First-principles data

KNa2Zn3Sb3 (space group P-6m2) was studied in HSEsol, where its computed smallest direct band-gap energy Eg,dir equals 1.07 eV, its density equals 4.22 g/cm³ and its energy relative to competing phases equals 46 meV/atom.

Pb₂HgCrO₆ (space group No. 36) was studied in hybrid DFT (HSE06), where its computed smallest direct band-gap energy Eg,dir equals 2.59 eV.

Within DFT-PBE, BaAu₂SnSe₄ (space group No. 23) is found to have a computed smallest direct band-gap energy Eg,dir of 0.87 eV.

TcCl₄ (space group No. 13) was studied in r2SCAN+rVV10, where its computed smallest direct band-gap energy Eg,dir equals 1.54 eV.

Within hybrid DFT (HSE06), ZnW₂O₆ (space group No. 136) is found to have a computed smallest direct band-gap energy Eg,dir of 2.26 eV.

Cs₂TiSn₃O₉ (space group No. 176) was studied in r2SCANh, where its computed smallest direct band-gap energy Eg,dir equals 3.61 eV, its bandgap calculated with spin–orbit coupling (SOC) equals 3.54 eV, its density equals 5.09 g/cm³ and its energy relative to competing phases equals 178 meV/atom.

Cu2S (space group P43212) was studied in r2SCANh, where its computed smallest direct band-gap energy Eg,dir equals 1.73 eV, its density equals 6.00 g/cm³ and its energy relative to competing phases equals 9 meV/atom. In experiments on it, the density is 5.93 g/cm³ (tetragonal, quenched high-pressure form, specific gravity). In experiments on Cu2S (γ), the smallest direct gap is 1.7 eV (film, 300 K, transmission and reflection).

BaAg4TeSe2 (space group P4/mmm) was studied in hybrid DFT (HSE06), where its computed smallest direct band-gap energy Eg,dir equals 0.65 eV.

Within hybrid DFT (HSE06), K₂LaBiTe₄ (space group No. 10) is found to have a computed smallest direct band-gap energy Eg,dir of 2.20 eV, a density of 5.08 g/cm³ and an energy relative to competing phases of 8 meV/atom.

TlLaHf₂S₆ (space group No. 12) was studied in DFT (r2SCAN), where its computed smallest direct band-gap energy Eg,dir equals 2.22 eV.

BaSc2O4 (space group Cmcm) was studied in hybrid DFT (HSE06), where its computed smallest direct band-gap energy Eg,dir equals 4.22 eV.

Within hybrid DFT (HSE06), CrVO4-type InPO₄ is found to have a computed smallest direct band-gap energy Eg,dir of 4.83 eV.

CsAs (space group No. 14) was studied in hybrid DFT (HSE06), where its computed smallest direct band-gap energy Eg,dir equals 1.24 eV.

Within r2SCAN+U, MgB₂O₄ (space group No. 7) is found to have a computed smallest direct band-gap energy Eg,dir of 7.53 eV.

Within hybrid DFT (HSE06), Mn2OSe (space group I-42d) is found to have a computed smallest direct band-gap energy Eg,dir of 2.57 eV.

Within r2SCAN+U, LiCo₂F₈ (space group No. 2) is found to have a computed smallest direct band-gap energy Eg,dir of 0.38 eV.

Tl₃Ac₂Br₁₅ (space group No. 155) was studied in r2SCAN+rVV10, where its computed smallest direct band-gap energy Eg,dir equals 2.13 eV.

Within HSE06+D3, Bi₂ZnTiO₆ (space group No. 107) is found to have a computed smallest direct band-gap energy Eg,dir of 3.92 eV, a density of 8.12 g/cm³ and an energy relative to competing phases of 55 meV/atom.

Rb₂NaMnCl₆ (space group No. 87) was studied in r2SCAN+U, where its computed smallest direct band-gap energy Eg,dir equals 0.72 eV.

CuAlSnS4 (space group P222) was studied in HSEsol, where its computed smallest direct band-gap energy Eg,dir equals 1.66 eV, its density equals 3.81 g/cm³ and its energy relative to competing phases equals 65 meV/atom. Experimentally, CuAlSnS4 (spinel, Fd-3m) has a density of 4.171 g/cm³ (X-ray density).

Within DFT-PBE, Li2Mn3V2Cl12 (space group P312) is found to have a computed smallest direct band-gap energy Eg,dir of 0.59 eV.

Within hybrid DFT (HSE06), IrVO₄ (space group No. 9) is found to have a computed smallest direct band-gap energy Eg,dir of 1.06 eV.

Within DFT-PBE, Sb₂O₃ (space group No. 154) is found to have a computed smallest direct band-gap energy Eg,dir of 1.69 eV. In experiments on Sb2O3 (orthorhombic, Pccn), the optical gap is 3.3 eV.

Within HSEsol, LuOBr (space group No. 129) is found to have a computed smallest direct band-gap energy Eg,dir of 5.52 eV, a density of 7.56 g/cm³ and an energy relative to competing phases of 13 meV/atom.

Within hybrid DFT (HSE06), Rb₄Sn₃Br₁₂ (space group No. 148) is found to have a computed smallest direct band-gap energy Eg,dir of 0.87 eV.

Within hybrid DFT (HSE06), BaTb₂NiO₅ (space group No. 71) (remark: 4f levels left out) is found to have a computed smallest direct band-gap energy Eg,dir of 3.76 eV.

SnTaO2F3 (space group P21/m) (no spin) was studied in r2SCAN+rVV10, where its computed smallest direct band-gap energy Eg,dir equals 3.00 eV.

Ca5Y4Te11 (space group R-3m) was studied in hybrid DFT (HSE06), where its computed smallest direct band-gap energy Eg,dir equals 2.49 eV.

Rb₅I₃BrCl (space group No. 160) was studied in hybrid DFT (HSE06), where its computed smallest direct band-gap energy Eg,dir equals 4.87 eV.

Within hybrid DFT (HSE06), NaAg₂RhF₆ (space group No. 225) is found to have a computed smallest direct band-gap energy Eg,dir of 3.04 eV.

Within hybrid DFT (HSE06), Ra₂BaTeO₆ (space group No. 12) is found to have a computed smallest direct band-gap energy Eg,dir of 5.12 eV.

CsYZnTe₃ (space group No. 63) was studied in hybrid DFT (HSE06), where its computed smallest direct band-gap energy Eg,dir equals 2.19 eV.